First-principles data

Crystal; Space group; System; Theory; Remark; Work function Φ [eV]
NiPdCoFe3; Cm, #8; (010)-oriented surface, slab thickness = 3.6 Å; DFT (PBEsol); -; 4.74
B6N3As2P; P31m, #157; (10-10)-oriented surface, slab thickness = 4.5 Å; DFT (PBE); -; 5.27
Ag3In; I4/mmm, #139; (100)-oriented surface, slab thickness = 8.4 Å; optB88-vdW; -; 4.22
CdO; Fm-3m, #225; (001)-oriented surface, slab thickness = 7.1 Å; RPBE; doubtful; 4.74
Co2ThAs2; -; (100) film, film thickness ~8 Å, plane indexed on the ordered lattice, Ru replacing the outermost Co atoms; DFT (PBEsol); -; 3.96
Mn2NiAu; P4/mmm; (110) surface, 8.3 Å film; DFT-LDA; -; 4.60
HfZrN2; Pmmn; (100) surface, 6.3 Å film; DFT (PBEsol); -; 3.86
PdPt; C2/m, #12; (100)-oriented surface, slab thickness = 4.6 Å; DFT (PBE); -; 5.46
Bi3Se4; -; substitutional Te on the Se site (TeSe) (6-fold site) in a sheet, on 1 of 16 sublattice sites; DFT (PBE); -; 4.53
Mg3RuC4; Immm; (100) surface, 3.4 Å film; r2SCAN+D3(BJ); -; 2.83
PtNiGeSi; Pmc21; (110) surface, 9.1 Å film; DFT (PBEsol); -; 4.84
VTa; Cmmm, #65; (100)-oriented surface, slab thickness = 9.7 Å; DFT (PBE); -; 3.73